Calculated properties

[isotropic Eliashberg theory in PBEsol] ScHf2N3 (P-3m1, No. 164): Tc (isotropic Migdal–Eliashberg) = 2.1 K
[phonons at Γ and the response to a field (r²SCAN+rVV10)] PbSb2Te4 (R-3m, No. 166), temperature: 600, bands: hse06, carriers: holes, doping: 19: static dielectric constant εs (AMSET input) = 156.3, effective polar phonon energy = 17 meV
[r²SCAN+U] RaSrCu2O4 (P4/mmm, No. 123): B0 = 114 GPa
[r2SCAN] LiB6 (Pm-3m), (100) surface (remark: perhaps lowered by a distortion): surface energy σ = 1.30 J m-2
[r2SCAN] SmFeCo (Imma, No. 74): crystallographic density Dx = 8.86 g/cm^3, DOS at EF = 0.59 per eV per atom
[r²SCAN+rVV10] LiGeSbTe3 (P3m1, No. 156): crystallographic density Dx = 5.85 g/cm^3, energy relative to competing phases = 34 meV per atom, cohesive energy = 3.00 eV atom⁻¹
[r²SCAN+rVV10] Hf2NbIn (Cmcm): B0 = 126 GPa
[r2SCAN] ScZrTcRu (F-43m, No. 216) (remark: the magnetic order is undecided): net magnetic moment μ = 0.07 Bohr magnetons per atom